MnFeCo3Ni3 (Pmm2) was studied in DFT (PBEsol), where its density of states within about 0.2 eV of the Fermi level equals 1.226 states/eV per atom, its spin polarisation near the Fermi level equals -2.62 % and its largest spin moment on one atom equals 2.582 μB.
Within DFT (PBEsol), trigonal LiAgGa₂Si₂ (P3̄m1) is found to have a density of states within about 0.2 eV of the Fermi level of 0.235 states/eV per atom.
cubic Ni₂AgSn (Fm3̄m) (lattice fixed to that of Ni₂MnSn) was studied in DFT (PBEsol), where its density of states within about 0.2 eV of the Fermi level equals 0.536 states/eV per atom, its mean Fermi velocity equals 6.471 10⁵ m/s and its largest spin moment on one atom equals 0.000 μB.
rhombohedral PtTe (R3̄m) was studied in DFT (PBE), where its density of states within about 0.2 eV of the Fermi level equals 0.484 states/eV per atom and its mean Fermi velocity equals 7.754 10⁵ m/s.
orthorhombic CoCu (Cmmm) (pressure: 10 GPa) was studied in DFT (PBE), where its density of states within about 0.2 eV of the Fermi level equals 0.954 states/eV per atom, its mean Fermi velocity equals 3.279 10⁵ m/s, its spin polarisation near the Fermi level equals -64.80 % and its largest spin moment on one atom equals 1.613 μB.
Within DFT (PBEsol), orthorhombic TiPtSi₂ (Pmn2₁) (lattice fixed to that of HfPtSi₂) is found to have a density of states within about 0.2 eV of the Fermi level of 0.458 states/eV per atom.
tetragonal TaIrCo₂ (P4/mmm) (pressure: 10 GPa) was studied in DFT (PBEsol), where its density of states within about 0.2 eV of the Fermi level equals 0.777 states/eV per atom and its mean Fermi velocity equals 3.246 10⁵ m/s.
Within revTPSS, tetragonal Hg₂TeS (P4/mmm) (pressure: 1 GPa) is found to have a density of states within about 0.2 eV of the Fermi level of 0.425 states/eV per atom and a mean Fermi velocity of 6.928 10⁵ m/s.
Within DFT (PBEsol), orthorhombic Ti₂NF₂Cl (Pmmm) (-2% uniaxial strain parallel to [010]) is found to have a density of states within about 0.2 eV of the Fermi level of 0.435 states/eV per atom and a uniaxial stress, positive in tension of -8.439 GPa.
Within r2SCAN+D3(BJ), AgAlOSe (Pmm2) is found to have a density of states within about 0.2 eV of the Fermi level of 0.123 states/eV per atom.
monoclinic Pd₃NiGe₂Si₂ (Pm) (+0.75% uniaxial strain parallel to [100]) was studied in DFT (PBE), where its density of states within about 0.2 eV of the Fermi level equals 0.320 states/eV per atom, its energy relative to the unstrained cell equals 0.424 meV/atom and its uniaxial stress, positive in tension equals 1.060 GPa.
cubic VNiSi (F4̄3m) was studied in DFT (PBE), where its density of states within about 0.2 eV of the Fermi level equals 1.323 states/eV per atom, its mean Fermi velocity equals 1.348 10⁵ m/s, its spin polarisation near the Fermi level equals 84.22 % and its largest spin moment on one atom equals 0.792 μB.
Within DFT (PBEsol), hexagonal La₃Ag (P6₃/mmc) (pressure: 3 GPa) is found to have a density of states within about 0.2 eV of the Fermi level of 1.191 states/eV per atom.
Within r2SCAN meta-GGA, CsCl-type SiRu ((001) biaxial strain, ε∥ = +1.6%, ε⊥ = 0) is found to have a density of states within about 0.2 eV of the Fermi level of 0.114 states/eV per atom.
Cr2PAs (P-6m2) was studied in DFT (PBEsol), where its density of states within about 0.2 eV of the Fermi level equals 0.683 states/eV per atom, its mean Fermi velocity equals 3.083 10⁵ m/s, its spin polarisation near the Fermi level equals 24.68 % and its largest spin moment on one atom equals 2.056 μB.
monoclinic Sn₄SSe₂Te (Pm) (lattice fixed to that of Ge₄SSe₂Te) was studied in MS2, where its density of states within about 0.2 eV of the Fermi level equals 0.090 states/eV per atom.
cubic Ga₄Sb₃P (P4̄3m) was studied in DFT-LDA, where its density of states within about 0.2 eV of the Fermi level equals 0.019 states/eV per atom, its shear modulus (Hill average) equals 37.31 GPa, its Young's modulus (Hill average) equals 93.16 GPa, its elastic constant C11 equals 97.53 GPa, its elastic constant C12 equals 43.80 GPa and its elastic constant C44 equals 46.50 GPa.
Within TPSS, alpha-SnO (P4/nmm) (-2.25% biaxial strain in the (001) plane, other dimensions held) is found to have a density of states within about 0.2 eV of the Fermi level of 0.072 states/eV per atom.
Within DFT-LDA, orthorhombic PdNiSi₂ (Pmn2₁) (+2% uniaxial strain parallel to [001]) is found to have a density of states within about 0.2 eV of the Fermi level of 0.261 states/eV per atom, an energy relative to the unstrained cell of 2.601 meV/atom and a uniaxial stress, positive in tension of 3.095 GPa.
SiSn (P-3m1) was studied in DFT (PBEsol), where its density of states within about 0.2 eV of the Fermi level equals 0.306 states/eV per atom and its mean Fermi velocity equals 4.366 10⁵ m/s.
Within DFT (PBEsol), cubic Mg₃Cd (Pm3̄m) (lattice fixed to that of Mg₃Tm) is found to have a density of states within about 0.2 eV of the Fermi level of 0.495 states/eV per atom, a mean Fermi velocity of 10.51 10⁵ m/s, a shear modulus (Hill average) of 8.94 GPa, a Young's modulus (Hill average) of 23.05 GPa, an elastic constant C11 of 28.97 GPa and an elastic constant C12 of 12.87 GPa.
tetragonal TiCoCuAl (P4mm) was studied in DFT (PBE), where its density of states within about 0.2 eV of the Fermi level equals 0.733 states/eV per atom, its mean Fermi velocity equals 2.810 10⁵ m/s, its Drude plasma energy (mean over directions) equals 4.055 eV, its Drude plasma energy (in the basal plane) equals 4.314 eV, its Drude plasma energy (along c) equals 3.478 eV and its resistivity times mean free path, ρλ (mean over directions) equals 11.42 10⁻¹⁶ Ω m².
cubic BaFeO₃ (ε_biax = +0.5% in the (001) plane) was studied in DFT (PBE), where its density of states within about 0.2 eV of the Fermi level equals 0.229 states/eV per atom, its spin polarisation near the Fermi level equals -22.26 %, its largest spin moment on one atom equals 2.853 μB, its energy relative to the unstrained cell equals 0.476 meV/atom and its mean in-plane stress, positive in tension equals 0.953 GPa.
Within r2SCAN meta-GGA, orthorhombic CdB₄Ga (Pmmm) is found to have a density of states within about 0.2 eV of the Fermi level of 0.233 states/eV per atom.